Calculated properties

Cs2Pt3Se4 in Fmmm / r2SCAN with spin–orbit coupling / spin splitting ΔE_VB: 0.00 meV / VB spin-splitting coefficient α: 0.00 eV Å / conduction band spin-splitting energy: 0.00 meV / coefficient α of the linear-in-k spin splitting in the conduction band: 0.00 eV Å
RbV2WO8 in C2/m / r2SCAN+U / density of states at the Fermi energy: 0.077 per eV per atom
hexagonal LiTl3Mo2O8 in P6_3mc / r²SCAN / effective mass of holes in the a–b plane: 1.1 m_e / effective hole mass along the crystallographic c axis: 35 m_e
tetragonal BaAuSn3 in I4mm / r²SCAN / real part of the dielectric constant at a wavelength of 633 nm: 0.10 / ε_2 at 633 nm: 23